First-principles data

Q: What does PET-OMat-S (machine-learned potential) give for orthorhombic HfMoGe2 (No. 44)?
A: The VRH shear modulus G is 26.54 GPa, the Hill-averaged Young's modulus is 74.61 GPa, the ν_VRH is 0.406, the longitudinal wave velocity of the polycrystalline aggregate is 4.194 km s⁻¹, the transverse sound velocity vt of the polycrystalline aggregate is 1.672 km s⁻¹ and the θD from elastic constants is 213.8 K.

Task: estimate the DFT-HSE06 result for tetragonal LaNiAs (No. 109).
Answer: average volume per atom 20 Å3/atom

Q: What does LAK give for cubic Ta3Ru (No. 225) (on the lattice of Ta3Nb)?
A: The theoretical VBM–CBM gap is 0.0 eV.

Task: estimate the DFT-PBEsol result for ZrTiN2 (Pmmn).
Answer: average volume per atom 11 Å3/atom

Q: What does DFT-HSE06 give for monoclinic HgCPN (No. 11) (remark: doubtful: it includes the strain energy of another functional's geometry)?
A: The formation energy is 0.3 eV per atom.

Task: estimate the optB88-vdW result for monoclinic PtTlF6 (No. 12).
Answer: DOS near EF (about ±0.2 eV) 0.276 states/eV per atom

Q: What does DFT-HSE06 give for cubic HfPtNiCu (No. 216)?
A: The lowest zone-center optical phonon frequency (negative if imaginary) is 121.2 1/cm.

Q: What does DFT-r2SCAN give for wurtzite CdS (P63mc)?
A: The lowest zone-center optical phonon frequency (negative if imaginary) is 42.33 1/cm.

Task: estimate the AK13 result for trigonal CaMg2Se3 (No. 164) (on the lattice of CaMg2S3).
Answer: theoretical minimum vertical band gap 4.113 eV

Task: estimate the DFT-r2SCAN result for orthorhombic Sr2NiAu3Zn4 (No. 38).
Answer: DOS near EF (about ±0.4 eV) 0.452 states/eV per atom, highest Gamma-point phonon wavenumber of the calculated cell 234.0 1/cm and excess enthalpy over a mechanical mixture of I4/mmm SrAu2Zn2 and I4/mmm SrNi2Zn2 -11.79 meV/atom

Task: estimate the DFT-HSE06 result for KInO2 (R3m).
Answer: formation energy -1.6 eV per atom

Q: What does AK13 give for monoclinic ZrTi2O6 (No. 8) (at 10 GPa)?
A: The average ε∞ is 5.480 and the direction-averaged n(0) is 2.341.

Task: estimate the DFT (LDA) result for cubic Ti3Ga (No. 223).
Answer: formation energy -0.4 eV per atom

Q: What does DFT-r2SCAN give for rhombohedral AlCoF6 (No. 148) (remark: doubtful: the run may have ended in a false, metastable or unconverged electronic or spin state; without LO-TO splitting)?
A: The highest phonon wavenumber at q = 0 (without LO–TO splitting) is 661 1/cm.

Q: What does optB88-vdW give for antiperovskite Ca3AuN (-1.2% uniaxial strain along [001])?
A: The DOS near EF (about ±0.2 eV) is 0.509 states/eV per atom, the elastic strain energy is 1.193 meV/atom and the longitudinal stress in uniaxial tension (+) or compression (−) is -1.395 GPa.

Task: estimate the DFT-PBEsol result for tetragonal YV2Al4 (No. 139).
Answer: bulk modulus B 119 GPa